First-principles data

| formula | symmetry | system | method | remark | result |
|---|---|---|---|---|---|
| Y5RuAg4 | - | (101)-oriented slab, around 10 Å in thickness, indices relative to the ordered structure's axes, outermost Ag exchanged for Au | HSE06 | - | DOS near E_F (about ±0.2 eV) 0.663 states/eV per atom |
| CaLaAgSe3 | P21/m | neutral Se vacancy (next to 1 Ag), 24 atoms/cell | r2SCAN | - | maximum change in position of a host atom 0.941 Å |
| Cu3AsS4 | Pmn21 | Ni substituting for Cu (site 1 of 2), 1 in 12 | BEEF-vdW | - | computed HOMO-LUMO gap 0.000 eV |
| ZnAl2SnN4 | Pm | neutral Al vacancy (site 2 of 2), 32 atoms/cell | r2SCAN+D3(BJ)-ATM | - | net magnetic moment of the simulation cell (spin only) 2.993 μB; maximum local spin moment 0.664 μB |
| WCo2Pt | I-4m2 | - | r2SCAN | - | lattice parameter a 3.708 Å; unit-cell parameter c 7.576 Å; mass density 15.84 g cm⁻³; average nearest-neighbor distance ⟨d_NN⟩ 2.622 Å; minimum distance between any two atoms 2.622 Å |
| AgCu(110) | P4/mmm | thickness t = 4.1 Å | PBEsol | doubtful | DOS near E_F (about ±0.2 eV) 0.247 states/eV per atom |
| NbSn2PtTe4Se4 | P2/m | - | LDA | - | DOS near E_F (about ±0.4 eV) 0.524 states/eV per atom |
| Hf2TiSe4Te2 | C2/m | freestanding sheet, number of layers: 1 | r2SCAN+D3(BJ) | - | WF 5.13 eV |
| Bi2InO4F(010) | C2/m | thickness t = 6.8 Å | PBEsol | - | conduction band minimum below the vacuum level 4.04 eV |
| Zr5Se4(001) | I4/m | thickness t = 5.4 Å | r2SCAN | - | WF 3.36 eV |
| Ti5In(010) | Amm2 | thickness t = 4.4 Å | r2SCAN+D3(BJ) | - | surface energy per unit area 2.09 J m-2 |
| CsCNSe(010) | Pnma | thickness t = 9.5 Å | PBEsol | - | computed band gap 3.66 eV |
| Sc6Ru5 | Immm | - | BEEF-vdW | - | formation energy per atom -0.49 eV/atom |
| SrPtCuGa2 | Cmme | Sn at the Ga position (5-fold site), site fraction 1/12 | r2SCAN+rVV10 | - | DOS near E_F (about ±0.4 eV) 0.449 states/eV per atom |
| GaBAs2 | Fmm2 | - | SCAN | - | computed widest band gap in the vicinity of the Fermi level 0.817 eV; computed HOMO-LUMO gap 0.817 eV |
| Mg3CdZn2S6 | R3m | neutral Zn vacancy (site 1 of 2), 48-atom cell | LDA | doubtful: the moment doesn't fit the electron count, so bands are partly filled on this k-mesh | net magnetic moment of the simulation cell (spin only) 1.893 μB; maximum local spin moment 0.512 μB |
| TaMoRh3Co3 | P-6m2 | neutral Mo-on-Co antisite, 24-atom cell | mTASK | doubtful | DOS near E_F (about ±0.4 eV) 0.698 states/eV per atom; spin polarisation of the electronic states near the Fermi level -35.78 %; net magnetic moment of the simulation cell (spin only) 10.94 μB; maximum local spin moment 1.812 μB |
| GeBiTe3 | P-31m | freestanding sheet, 2L | r2SCAN+D3(BJ)-ATM | - | m_h* (harmonic average over directions) 0.583 m_0 |
| BeZn7Te8 | Amm2 | In at the Zn position (site 1 of 4), site fraction 1/14 | PBEsol | - | substitution energy 1.31 eV |
| Ge5Si2 | Cm | As substituting for Si (site 3 of 4), 1 in 12 | optB86b-vdW | - | computed HOMO-LUMO gap 0.000 eV |
| trirutile-type NiTa2O6 | - | Co at the Ni position, site fraction 1/4 | PBEsol+DMFT | - | highest long-lived on-site d-electron moment in the paramagnetic (PM) phase 2.843 μB; largest instantaneous d-shell magnetic moment 2.875 μB |
| CsRbPb2Bi2(010) | Imm2 | thickness t = 14.0 Å | HSE06 | - | average nearest-neighbor distance ⟨d_NN⟩ 3.391 Å; vertical distance between the film's topmost and bottommost nuclei 13.76 Å; minimum distance between any two atoms 3.029 Å |
| CsCrI3 | Pbcn | Se at the I position (site 1 of 2), site fraction 1/24 | PBEsol | - | substitution energy 0.33 eV |
| K3PtH5 | P4/mbm | Au at the Pt position, site fraction 1/4 | MACE-MPA-0 (machine-learned potential) | - | substitution energy 1.53 eV |